DFT results

When the complex formed by an aluminum-on-hafnium substitution and a silicon-on-hafnium substitution (AlHf–SiHf) in polar orthorhombic hafnium(IV) oxide in Pca21, orthorhombic is calculated with PBE0 (remark: the host may rearrange around Al_Hf–Si_Hf(+1); the host may rearrange around Al_Hf–Si_Hf(+2)), the (+/2+) charge transition level above the VBM is 1.01 eV.

When a fluorine-on-selenium substitution (FSe) in trigonal molybdenum sulfoselenide in P-3m1, trigonal is calculated with r2SCAN+rVV10 with HSE06 band edges, the (0/+) charge transition level above the VBM is 0.46 eV, the (0/+) charge transition level below the CBM is 0.81 eV, the (-/0) charge transition level above the VBM is 1.24 eV and the (-/0) charge transition level below the CBM is 0.03 eV.

We ran r2SCAN with HSE06 band edges on a tantalum-on-tungsten substitution (TaW) in scheelite-type barium tungsten oxide in I41/a, tetragonal (remark: further charges may be stable) and found that its (-/0) charge transition level above the VBM is 1.86 eV and its (-/0) charge transition level below the CBM is 4.46 eV.

When N on O's site next to a vacancy of O in MgO in Fm-3m is calculated with HSE06, the (+/2+) charge transition level above the VBM is 1.51 eV, the (+/2+) charge transition level below the CBM is 5.03 eV, the (0/+) charge transition level above the VBM is 3.16 eV, the (0/+) charge transition level below the CBM is 3.38 eV, the (-/0) charge transition level above the VBM is 4.33 eV and the (-/0) charge transition level below the CBM is 2.21 eV.

When copper in an interstitial position (Cu_i) in orthorhombic yttrium(III) fluoride is calculated with r2SCAN with HSE06 band edges (remark: further charges may be stable), the (2+/3+) charge transition level above the VBM is 1.53 eV, the (2+/3+) charge transition level below the CBM is 8.73 eV, the (+/2+) charge transition level above the VBM is 4.32 eV, the (+/2+) charge transition level below the CBM is 5.94 eV, the (-/+) charge transition level above the VBM is 7.61 eV and the (-/+) charge transition level below the CBM is 2.64 eV.

When a bromine-on-selenium substitution (BrSe) in triclinic Rb4Th2(P2Se6)3 in P-1, triclinic (2i Wyckoff site with reduced coordinates (0.27, 0.03, 0.98)) is calculated with r2SCAN+rVV10 with HSE06 band edges, the (-/+) charge transition level above the VBM is 1.12 eV and the (-/+) charge transition level below the CBM is 1.22 eV.

We ran r²SCAN on the complex formed by a nitrogen-on-selenium substitution and a niobium-on-tungsten substitution (NSe–NbW) in 2H-tungsten(IV) selenide in P63/mmc, hexagonal and found that its (-/0) charge transition level above the VBM is 0.26 eV and its (2-/-) charge transition level above the VBM is 0.68 eV.